Simulation summary

Task: estimate the r2SCAN+rVV10 result for the reaction C6H15OSi* + H2 → C6H16OSi + H* at a full inhibitor layer of butyl(dimethylamino)dimethylsilane (bound by SiMe2(nBu)(NMe2) + H* → SiC6H15* + C2H7N; 2.7 per nm²) on amorphous Al2O3 with 7.2 OH per nm² (1.11 nm² cell) (remark: one patch of a glass that a learned potential made; the slab has a lower form).
Answer: H-O distance at the transition state (a bond that the reaction forms) 1.08 Å, H-Al distance at the transition state (a bond that the reaction forms) 1.79 Å, H-H distance at the transition state (a bond that the reaction breaks) 1.25 Å, O-Al distance at the transition state (a bond that the reaction breaks) 2.02 Å, lower bound on the transition state's imaginary frequency 281 cm-1 and zero-point correction to the transition-state energy (relative to the separated reactants) 0.14 eV

Task: estimate the transition-state theory on optB88-vdW//r2SCAN+rVV10 result for the reaction O-H* + SiHCl3 → O-SiHCl2* + HCl on amorphous SiO2 with 4.1×10¹⁴ OH/cm² (1.45 nm² periodic slab, gas held at 10 Pa) (remark: r2SCAN+rVV10 missed its lab check on sticking probabilities; a lower path may exist; one patch of a glass that a learned potential made; the reference surface relaxed to a lower form; the slab has a lower form).
Answer: log10 of the reverse rate constant in s⁻¹ (250 °C) 1.9

Q: What does r2SCAN+rVV10 give for the reaction C6H15Si* + H2O → C6H16OSi + H* at a full inhibitor layer of butyl(dimethylamino)dimethylsilane (bound by SiMe2(nBu)(NMe2) + H* → SiC6H15* + C2H7N; 2.5 per nm²) on amorphous HfO2 with 6.7×10¹⁴ OH/cm² (1.19 nm² of surface per supercell) (remark: this method missed its lab check on layers' densities and losses; one patch of a glass that a learned potential made; the saddle may be that of another motion)?
A: The activation barrier (from the adsorbed state) is 1.24 eV and the transition-state energy (relative to the separated reactants) is 0.16 eV.

Q: What does rev-vdW-DF2//r2SCAN+rVV10 give for the reaction N-H* + Ru(EtCp)2 → N-Ru(EtCp)* + EtCpH (Ru(EtCp)2 = bis(ethylcyclopentadienyl)ruthenium) at a full inhibitor layer of phenol (bound by phenol → C6H5O* + H*; 1.7 per nm²), less one molecule per cell, on a-Si3N4 with 4.3 NH2/nm² and 4.3 NH/nm² (1.16 nm² of surface per supercell) (remark: not checked against measurements; an unconfirmed saddle; its edge-sharing tetrahedra may be unusually reactive; one patch of a glass that a learned potential made; the slab has a lower form)?
A: The transition-state energy (relative to the separated reactants) is 1.27 eV, the activation barrier (from the adsorbed state) is 2.37 eV and the shift of the transition-state energy by the inhibitor (inhibited less uninhibited surface, each at its best site) is -0.36 eV.

Task: estimate the transition-state theory on HSE06-D3(BJ)//r2SCAN+rVV10 result for the reaction O-H* + MoCl5 → O-MoCl4* + HCl at a full inhibitor layer of (dimethylamino)trimethylsilane (bound by SiMe3(NMe2) + H* → SiC3H9* + C2H7N; 2.7 per nm²) on amorphous MoO3 with 4.1 OH/nm² (model of the native oxide on Mo) (1.46 nm² periodic slab, gas held at 10 Pa) (remark: not checked against measurements; a product has no bond to the surface, and might desorb; a surface atom is drawn up, over an unknown barrier; an electron may have moved between the precursor and the surface; from a constrained structure, not a true saddle; its electronic state is in doubt; may be too low, as electrons probably enter the slab's coarsely sampled conduction band; one patch of a glass that a learned potential made; the true top may be higher; with estimated vibrations).
Answer: log10 of the net rate per site in s⁻¹, ignoring competing reactions (250 °C) 2.7, log10 of the net rate per site in s⁻¹, ignoring competing reactions (400 °C) 2.0 and log10 of the net rate per site in s⁻¹, ignoring competing reactions (550 °C) 1.6

Q: What does optB88-vdW//r2SCAN+rVV10 give for the reaction [C4H9S]* + Mo(CO)6 → [C4H9S]Mo(CO)5* + CO at a full inhibitor layer of butanethiol (bound by BuSH → C4H9S* + ½ H2; 5.6 per nm²) on bare TiN(100) (1.78 nm² cell) (remark: not checked against measurements; from a constrained structure, not a true saddle; the reference layer relaxed to a lower form)?
A: The transition-state energy (relative to the separated reactants) is 4.79 eV.

Task: estimate the r2SCAN+rVV10 result for the reaction WF6 → WF5* + F* at a full inhibitor layer of aniline (bound by aniline → C6H6N* + ½ H2; 2.7 per nm²) on bare W(110) (1.48 nm² cell) (remark: not checked against measurements; the inhibitors move aside, over an unknown barrier).
Answer: reaction energy (from the separated reactants to the adsorbed products) -0.92 eV

Task: estimate the HSE06-D3(BJ)//r2SCAN+rVV10 result for the reaction Ru(tmm)(CO)3 → Ru(tmm)(CO)2* + CO (Ru(tmm)(CO)3 = tricarbonyl(trimethylenemethane)ruthenium) at a full inhibitor layer of ethanol (bound by EtOH + OH* → C2H5O* + H2O; 4.5 per nm²), less one molecule per cell, on hydroxylated monoclinic ZrO2(-111) facet bearing 4.5 bridging OH groups per square nanometer (1.33 nm² of surface per supercell) (remark: not checked against measurements; a spectator ligand has slipped on or left its metal).
Answer: reaction energy (from the separated reactants to the separated products) 1.43 eV